First-principles data

| Crystal | System | Theory | Remark | Result |
|---|---|---|---|---|
| a 2-atom Ir cluster on β-Si3N4(0001) with 6.0 Si-H and 6.0 NH per nm² | lowest form found, including any reaction with the surface | r²SCAN+rVV10 | it reacts with the surface, and a lower structure may well be missing | shortest Ir-Ir distance within the cluster 2.44 Å; shortest distance to a surface H atom 1.59 Å; net Bader charge on the cluster -1.00 e; net Hirshfeld spin moment on the cluster 0.1 μB; adhesion energy against the free cluster frozen in this shape (positive if bound) 6.49 eV |
| 6-atom iridium nucleus on α-cristobalite SiO2(101) bearing 4.9 single (non-geminal) silanols per nm² | lowest flat-lying form | r²SCAN+rVV10 | the flat form isn't level | shortest Ir-Ir distance within the cluster 2.30 Å; shortest distance to a surface H atom 2.05 Å; net Bader charge on the cluster 0.06 e; net Hirshfeld spin moment on the cluster 0.1 μB; adhesion energy against the free cluster frozen in this shape (positive if bound) 2.60 eV |
| a 2-atom Ir cluster on Si(100)-(2×1), with one Cl on each dimer atom | lowest form found, including any reaction with the surface | r²SCAN+rVV10 | may include a change of the surface itself; an atom lies within the surface; it reacts with the surface, and a lower structure may well be missing | shortest Ir-Ir distance within the cluster 2.88 Å; shortest distance to a surface Si atom 2.18 Å; net Hirshfeld spin moment on the cluster 0.0 μB; adhesion energy against the free cluster frozen in this shape (positive if bound) 10.32 eV |